{"formula": "Hf2Zr3P2Te4", "sg": "R-3m, No. 166", "xc": "r2SCAN+rVV10", "interband ε_2 at 3 eV": 13, "interband ε_2 at 5 eV": 8.7}
{"formula": "ScRh4ZnAl2", "sg": "P4/mmm, No. 123", "xc": "r2SCAN", "interband ε_2 at 3 eV": 13, "interband ε_2 at 5 eV": 9.6}
{"formula": "Ca3Pd3Ge", "sg": "Cmcm, No. 63", "xc": "r2SCAN", "interband ε_2 at 0.5 eV": 84, "interband ε_2 at 0.75 eV": 52, "interband ε_2 at 1 eV": 32, "interband ε_2 at 1.25 eV": 22, "interband ε_2 at 1.5 eV": 17, "interband ε_2 at 2 eV": 8.9}
{"formula": "BaPd3Sn", "sg": "Imma", "xc": "r2SCAN", "interband ε_2 at 0.5 eV": 36, "interband ε_2 at 0.75 eV": 28, "interband ε_2 at 1 eV": 19, "interband ε_2 at 1.25 eV": 17, "interband ε_2 at 1.5 eV": 20, "interband ε_2 at 2 eV": 15}